DFT results

Compound; Space group; Case; Functional; Volume [Å³/atom]
ordered Sn0.125Si0.375Ge0.5; Pmm2; (001)-plane biaxial strain: -4.5%; GGA-PBEsol; 22
ordered HgS0.25Te0.75; P-4m2; -; GGA-PBE; 34
ordered Sn0.5Ge0.5O2; Cmmm; +1.6% axial strain in the [100] direction; rigid-ion Morse (force field); 11
NbRe3; Cmmm; -; GGA-PBEsol; 15